monoclinic Sc2Y2BCl5 (C2/m, #12) by r2SCAN meta-GGA → hyperbolic spectral bandwidth Δ(ħω) 0.67 eV, ⟨ε2^inter⟩ (800–2500 nm) 1.5
orthorhombic UPtCsO6 (Imma, #74) by r2SCAN meta-GGA → hyperbolic spectral bandwidth Δ(ħω) 0.20 eV, ⟨ε2^inter⟩ (800–2500 nm) 2.1
tetragonal Pt4NiMg5 (P4/mmm, #123) by r2SCAN meta-GGA → hyperbolic spectral bandwidth Δ(ħω) 0.00 eV, ⟨ε2^inter⟩ (800–2500 nm) 26
tetragonal NiCaGeH (P4/nmm, #129) by r2SCAN meta-GGA → hyperbolic spectral bandwidth Δ(ħω) 0.75 eV, ⟨ε2^inter⟩ (800–2500 nm) 9.8
orthorhombic ZnRu2Si (Cmcm, #63) by r2SCAN meta-GGA → hyperbolic spectral bandwidth Δ(ħω) 0.00 eV, ⟨ε2^inter⟩ (800–2500 nm) 30
trigonal Pd2CaBaAs2 (P-3m1, #164) by r2SCAN meta-GGA → hyperbolic spectral bandwidth Δ(ħω) 0.72 eV, ⟨ε2^inter⟩ (800–2500 nm) 10
orthorhombic Cu3MgLa3 (Cmcm, #63) by r2SCAN meta-GGA → hyperbolic spectral bandwidth Δ(ħω) 0.00 eV, ⟨ε2^inter⟩ (800–2500 nm) 50
orthorhombic InNi2Er2 (Cmmm, #65) by r2SCAN meta-GGA → hyperbolic spectral bandwidth Δ(ħω) 0.00 eV, ⟨ε2^inter⟩ (800–2500 nm) 35
YbIrSn (P-62m) by r2SCAN meta-GGA → hyperbolic spectral bandwidth Δ(ħω) 0.00 eV, ⟨ε2^inter⟩ (800–2500 nm) 47
monoclinic Ga2Cu4Zr3 (C2/m, #12) by r2SCAN meta-GGA → hyperbolic spectral bandwidth Δ(ħω) 0.00 eV, ⟨ε2^inter⟩ (800–2500 nm) 39
trigonal SnSb11 (P3m1, #156) by r²SCAN+rVV10 → hyperbolic spectral bandwidth Δ(ħω) 0.00 eV, ⟨ε2^inter⟩ (800–2500 nm) 55
orthorhombic AgNi2Mg6 (Immm, #71) by r2SCAN meta-GGA → hyperbolic spectral bandwidth Δ(ħω) 0.00 eV, ⟨ε2^inter⟩ (800–2500 nm) 43
tetragonal Zn8Pd (I4/mmm, #139) by r2SCAN meta-GGA → hyperbolic spectral bandwidth Δ(ħω) 0.00 eV, ⟨ε2^inter⟩ (800–2500 nm) 48
tetragonal InCu2F8 (I422, #97) by r2SCAN meta-GGA → hyperbolic spectral bandwidth Δ(ħω) 0.33 eV, ⟨ε2^inter⟩ (800–2500 nm) 0.25
ZrNb14W (Cmmm) by r2SCAN meta-GGA → hyperbolic spectral bandwidth Δ(ħω) 0.00 eV, ⟨ε2^inter⟩ (800–2500 nm) 18
tetragonal AlMg4La15 (P4/mmm, #123) by r2SCAN meta-GGA → hyperbolic spectral bandwidth Δ(ħω) 0.00 eV, ⟨ε2^inter⟩ (800–2500 nm) 58
tetragonal BiZnAu6 (P4/mmm, #123) by r2SCAN meta-GGA → hyperbolic spectral bandwidth Δ(ħω) 0.00 eV, ⟨ε2^inter⟩ (800–2500 nm) 53
rhombohedral Hf2SbSe2 (R-3m, #166) by r²SCAN+rVV10 → hyperbolic spectral bandwidth Δ(ħω) 0.20 eV, ⟨ε2^inter⟩ (800–2500 nm) 15
orthorhombic Al2AgCu2Ca (Cmmm, #65) by r2SCAN meta-GGA → hyperbolic spectral bandwidth Δ(ħω) 0.00 eV, ⟨ε2^inter⟩ (800–2500 nm) 32
tetragonal Ga6In (P4/nbm, #125) by r2SCAN meta-GGA → hyperbolic spectral bandwidth Δ(ħω) 0.00 eV, ⟨ε2^inter⟩ (800–2500 nm) 121
orthorhombic Sc3Ge7 (Cmmm, #65) by r2SCAN meta-GGA → hyperbolic spectral bandwidth Δ(ħω) 0.00 eV, ⟨ε2^inter⟩ (800–2500 nm) 55
monoclinic Ga2Pt8Si (C2/m, #12) by r2SCAN meta-GGA → hyperbolic spectral bandwidth Δ(ħω) 0.00 eV, ⟨ε2^inter⟩ (800–2500 nm) 49
monoclinic Mo7Ta3 (C2/m, #12) by r2SCAN meta-GGA → hyperbolic spectral bandwidth Δ(ħω) 0.00 eV, ⟨ε2^inter⟩ (800–2500 nm) 34
Mg3Zn2Sn (P4/mmm) by r2SCAN meta-GGA → hyperbolic spectral bandwidth Δ(ħω) 0.00 eV, ⟨ε2^inter⟩ (800–2500 nm) 45